Calculated properties

Q: What does r2SCAN meta-GGA give for an O atom (bonded to 3 In and 1 Ga; 3.33 Å from the defect) at interstitial H (charge -1; as H on metal; nearest metals Ga at 1.7 Å, In at 1.9 Å, Ga at 3.0 Å, In at 3.2 Å and In at 3.4 Å) in amorphous indium-gallium oxide (2:1 In:Ga) (remark: such values missed their lab check; a learned potential made the glass; the structure isn't a minimum in HSE06; usually not the lowest form at this charge)?
A: The ¹⁷O QCC (C_Q) is -1.92 MHz and the EFG asymmetry parameter η is 0.89.

Task: estimate the RPBE//r2SCAN+rVV10 result for the reaction BH3 → BH2* + H* (dissociative adsorption) on uncovered Cu(111) surface (0.88 nm² cell) (remark: not checked against measurements).
Answer: reactant adsorption energy (negative if bound) -0.80 eV, energy change on going from the separated reactants to the product -0.33 eV and best-site reaction energy, separated reactants to product (best of the sites found) -0.41 eV

Q: What does optB88-vdW//rev-vdW-DF2 give for Ir(C2H4)2(C5H7O2) on B-precovered Ir(211) (2.2 B per nm²) (1.82 nm² cell, acac: acetylacetonate) (remark: the same calculation in rev-vdW-DF2 missed its lab check on clean surfaces; it may split as it lands)?
A: The energy of adsorption (negative = exothermic) is -3.07 eV and the ΔE_ads relative to the clean surface (positive = weaker adsorption) is 0.03 eV.

Q: What does r2SCAN ΔSCF on r2SCAN+rVV10 geometries give for a C atom (bonded to 2 C and N; one of 2 alike) of intact adsorbed benzotriazole on pristine (010) facet of Pnma NiSi (smallest lattice constant b) (coverage 0.89 per nm²) (remark: not checked against measurements; the thin slab distorts; the surface is metastable, as it has a lower form)?
A: The core-level C 1s binding-energy shift (relative to C bonded to N and 2 C in gaseous benzotriazole, a mean over 2 such atoms, after adding the adsorbate-free surface's work function) is -1.23 eV, the initial-state part of the C 1s shift (relative to C bonded to N and 2 C in gaseous benzotriazole, a mean over 2 such atoms, after adding the adsorbate-free surface's work function) is 0.96 eV and the final-state (screening) part of the C 1s shift (relative to C bonded to N and 2 C in gaseous benzotriazole, a mean over 2 such atoms, after adding the adsorbate-free surface's work function) is -2.19 eV.

Q: What does RPBE on rescaled rev-vdW-DF2 geometries give for Zr in place of one Mo atom 2.3 Å below the stepped Mo(321) surface (remark: the same calculation in rev-vdW-DF2 missed its lab check on pure metals; run without spin, though it may be magnetic)?
A: The substitution energy E_sub (Zr on the Mo site, elemental solid reference states) is -0.11 eV and the impurity segregation energy, E(this site) − E(same site type 4.0 Å deep) is 0.04 eV.

Q: What does r2SCAN+rVV10 give for the etch step *RuCl3 + *Cl → RuCl4(g) (the Ru is an adatom, and takes Cl from the terrace) on RuAl(110) with 6.0 Cl per nm² on its terrace (1.00 nm² cell) (remark: r2SCAN+rVV10's magnetism here may be an artefact; the saddle may be that of another motion)?
A: The ZPVE correction to the reaction barrier is -0.01 eV.

Q: What does r2SCAN+rVV10 give for the reaction Pb* + 2 F* + 2 C2H6(g) → Pb vacancy + Pb(C2H5)2(g) + 2 HF(g) at a top Pb atom (originally bonded to 7 F) on beta-PbF2 (111) (1.35 nm² cell) (remark: this method missed its lab check on which materials etch; may include a rearrangement of the surface; the vacancy's form may be peculiar to r2SCAN+rVV10)?
A: The energy of the overall reaction per atom removed is 6.05 eV.

Task: estimate the DFT (PBEsol) result for the band of the antisymmetric Si-C stretch of CH3 bonded to Si (mixed with the motion of the slab's own bonds; rock of CH3 bonded to Si; 2 modes per cell) at the reacting site before the step O-SiMe3* + ZrCl4 → O-ZrCl3* + SiMe3Cl (earlier: SiMe3(NMe2) binds at O-H and loses NMe2 as HNMe2) on α-cristobalite SiO2(101) with 4.9 single silanols per nm² (1.6 nm² cell) (remark: not checked against measurements; less sure, as it couples to atoms that were held).
Answer: out-of-plane IR intensity per cell 0.1 km/mol

Task: estimate the r2SCAN meta-GGA result for an O atom (bonded to 2 In and 2 Ga; 2.93 Å from the defect) at interstitial H (charge -1; as H on metal; nearest metals Ga at 1.5 Å, In at 2.3 Å, Ga at 3.4 Å, Ga at 3.7 Å and Zn at 3.8 Å) in amorphous 3:2:1 indium-gallium-zinc oxide (remark: such values missed their lab check; a learned potential made the glass; usually not the lowest form at this charge; includes a lasting rearrangement of the glass).
Answer: ¹⁷O QCC (C_Q) 3.01 MHz and EFG asymmetry parameter η 0.01

Task: estimate the transition-state theory on r2SCAN+rVV10 result for the reaction Ga(CH3)2* → GaCH3* + CH3* (decomposition of an adsorbed fragment; the group's CH3 moves to a surface In atom that is bonded to its site, and its Ga atom bonds to a surface As atom that is two bonds from its site) at two bonded surface atoms (In-CH3 and As-Ga(CH3)2) on otherwise uncovered (110) surface of InAs (1.57 nm² cell) (remark: this method missed its lab check on barriers).
Answer: log10 k (k in s⁻¹) at 400 °C 5.5, log10 k (k in s⁻¹) at 550 °C 6.8 and log10 k (k in s⁻¹) at 700 °C 7.8

Task: estimate the HSE06 hybrid DFT result for an added O atom (bonded to 3 Ga at 1.95 to 2.00 Å; 0.3 Å into the amorphous SiO2 from the interface at the Ga face (0001) of GaN) at a Ga dangling bond (backed by three N) with added O (charge -1; 0.2 Å into the GaN from the interface at the Ga face (0001) of GaN) in a stack of GaN capped with SiO2 on its polar surfaces (remark: one small model of the interface).
Answer: q_IAO(O) in the ground state -0.76 e

Task: estimate the TASK result for a single oxygen vacancy near the interface between (100)-oriented orthorhombic HfO2 and the amorphous SiO2 beneath it (5.9 Å into the amorphous SiO2 from interface 2, at a site bonded to 2 Si) (remark: one site in one model; the same calculation in HSE06 missed its lab check).
Answer: effective correlation energy U_eff at charge state +1 -1.32 eV

Q: What does LAK on r2SCAN geometries give for a Zn atom (bonded to 5 O at 1.94 to 2.21 Å) in amorphous indium-zinc oxide (1:5 In:Zn) (defect-free, quenched sample 4) (remark: such values missed their lab check; a learned potential made the glass)?
A: The electric quadrupole interaction constant C_Q(⁶⁷Zn) is -18.7 MHz.

Q: What does r2SCAN meta-GGA give for La on the Hf site adjacent to N on the O site (La_Hf–N_O) in ordered Hf0.5Zr0.5O2 [Pc] (polar orthorhombic phase, Hf and Zr in alternate (001) planes, charge 0, on the O site with 2 Hf at 2.12 to 2.24 Å and 2 Zr at 2.15 to 2.26 Å)?
A: The net Bader charge of one zirconium atom located 5.1 Å from the centre of the defect is 2.67 e and the net Bader charge of one oxygen atom located 5.4 Å from the centre of the defect is -1.33 e.

Task: estimate the r2SCAN meta-GGA result for vacancy-mediated migration of Be in Mo-Al compound Mo3Al [Pm-3n] (starting from Be on Mo's site and a vacancy of Mo, whose lowest pair has Be moved to Al's site).
Answer: Bader atomic charge of beryllium in the transition-state configuration 0.88 e, Be magnetic moment at the saddle point 0 μB, V_rel (saddle point) -6.9 Å³ and shortest Be-Mo interatomic distance at the saddle point 2.38 Å

Task: estimate the r2SCAN on HSE06 geometries result for C on the O site adjacent to Ca on the Zr site (C_O–Ca_Zr) in m-zirconia (charge -1, spin 1/2, on the O site with 3 Zr at a mean 2.09 Å, about C1 symmetry, nucleus: Zr with 7 O at 2.05 to 2.27 Å, 3.13 Å from the atom with the most spin) (remark: the isotropic part lacks core polarization; in a test radical the isotropic part was over 25% off the all-electron value).
Answer: axial hyperfine parameter b of ⁹¹Zr (defined by A∥ = a + 2b) -2.01 MHz

Q: What does r2SCAN on r2SCAN+rVV10 geometries give for the adsorbed product of the step O-H* + AlCl3 → O-AlCl2* + HCl on hydroxylated bixbyite In2O3(111) substrate with 3.4 × 10¹⁴ bridging OH groups/cm² (coverage 0.56 per nm²) (remark: the product may have lower forms)?
A: The adsorption-induced vacuum level shift ΔE_vac (relative to the surface without adsorbate) is 0.99 eV.

Task: estimate the harmonic transition-state theory on optB88-vdW//rev-vdW-DF2 result for the reaction Al(dmap)Cl* → AlCl* + dmap* on Al-terminated NiAl(100) (dmap: 1-dimethylamino-2-propoxide) (remark: the same calculation in rev-vdW-DF2 missed its lab check on barriers; DFT didn't follow the whole path).
Answer: log10 of the forward rate constant in s⁻¹ at 200 °C 6.0, log10 of the forward rate constant in s⁻¹ at 300 °C 7.2, log10 of the forward rate constant in s⁻¹ at 400 °C 8.1 and log10 of the backward rate constant in site⁻¹ s⁻¹ at 300 °C and unit coverages 5.0

Task: estimate the harmonic transition-state theory on optB88-vdW//rev-vdW-DF2 result for the reaction Si2H6* → 2 SiH3* on Si-terminated IrSi(011) (axes b < a < c) precovered with 5.1 F per nm² (1.57 nm² cell) (remark: the same calculation in rev-vdW-DF2 missed its lab check on clean surfaces' barriers; an adsorbed state may be short-lived; it may split as it lands; only an estimate, as no saddle converged; further bonds break past the saddle).
Answer: log10 of the forward rate constant in s⁻¹ at 200 °C 5.0, log10 of the forward rate constant in s⁻¹ at 300 °C 6.3 and log10 of the forward rate constant in s⁻¹ at 400 °C 7.3

Task: estimate the PBEsol on HSE06 geometries result for Sn on Ga's site with added H (charge +2; 1.1 Å into the amorphous InGaZnO4 from the interface; nearest its centre are O at 0.9 Å, H at 1.2 Å and Sn at 1.2 Å) in a stack of amorphous InGaZnO4 capped with amorphous Al2O3 (remark: atoms' shifts narrowly missed their lab check; one small model of the interface; includes a wider rearrangement of the stack).
Answer: initial-state O 1s binding energy shift due to the defect, for a single atom 0.9 Å from the defect centre 0.64 eV, initial-state O 1s binding energy shift due to the defect, for a single atom 2.2 Å from the defect centre 0.23 eV, initial-state O 1s binding energy shift due to the defect, for a single atom 2.5 Å from the defect centre 0.53 eV, initial-state O 1s binding energy shift due to the defect, for a single atom 2.6 Å from the defect centre 0.41 eV, initial-state Zn 2p binding energy shift due to the defect, for a single atom 2.7 Å from the defect centre 0.12 eV and initial-state O 1s binding energy shift due to the defect, for a single atom 3.0 Å from the defect centre 0.31 eV

Task: estimate the r2SCAN ΔSCF result for a Si atom (bonded to 4 O at 1.59 to 1.66 Å; 5.0 Å into the amorphous SiO2 from the electrode's outer plane) in a stack of metal-insulator-metal structure with Pt(111) electrodes and an amorphous SiO2 dielectric (remark: atoms' shifts narrowly missed their lab check; one small model of the interface; the stack has a lower, rebuilt form; the shift's zero is unsure by a few tenths of an eV; the frozen core made Si's shifts 12% too large in test molecules).
Answer: Si 2p core-level shift with respect to the mean binding energy in a-SiO2 3–5.5 Å from the metal 0.19 eV

Task: estimate the LAK ΔSCF on r2SCAN geometries result for an In atom (with a share of the trapped electrons; neighbours O at 2.19, 2.22, 2.38 and 2.50 Å; nearest metal Ga at 2.70 Å; 1.72 Å from the defect) at an O vacancy holding one H (charge -1; as H on metal; the missing O was bonded to 2 In, 1 Ga and 1 Zn; nearest metals In at 1.7 Å, Ga at 1.8 Å, Zn at 2.3 Å, In at 2.5 Å and Zn at 3.8 Å) in amorphous 4:1:1 indium-gallium-zinc oxide (remark: not checked against measurements; a learned potential made the glass; metals trap two of the electrons, and in HSE06 such forms are almost never as stable as charge +1; without the cell's charged background, about 0.2 eV higher per unit of positive charge).
Answer: In 3d core-level binding energy shift relative to the In average in the defect-free film 0.27 eV

Task: estimate the r2SCAN ΔSCF result for a Ga atom (neighbours O at 1.91, 1.91, 1.96 and 2.01 Å; H at 1.57 Å; nearest metal Ga at 2.77 Å; 1.57 Å from the defect) at an O vacancy with one H 2.1 Å away (charge -1; as H on metal; the missing O was bonded to 3 Ga; the metals nearest to the vacant site are Ga at 1.4 Å, Ga at 1.6 Å, Ga at 2.2 Å, Ga at 3.2 Å and Ga at 3.6 Å) in am-Ga2O3 (remark: not checked against measurements; a learned potential made the glass; metals trap two of the electrons; without the cell's charged background, about 0.2 eV higher per unit of positive charge).
Answer: Ga 2p core-level binding energy shift relative to the Ga average in the defect-free film -0.39 eV

Q: What does ωB97M-V//ωB97X-D3(BJ) give for the gas-phase dissociative ionization e⁻ + MgCp(tBu) → Mg(tBu) + Cp⁺ + 2 e⁻ (remark: not checked against measurements)?
A: The thermochemical reaction threshold ΔE(0 K) is 11.90 eV.